r2SCAN gives a vacancy of O in HfO2 [Pca21] (on the O site with 4 Hf neighbours at a mean 2.18 Å, net spin 0 μB at charge 0 and 1 μB at charge -1) (remark: such energies were too low in their lab check) a vertical excitation energy from the defect level to the CBM, initial charge state -1 of 1.28 eV and a vertical emission energy for radiative capture of a hole by the defect in charge state -1 of 3.66 eV.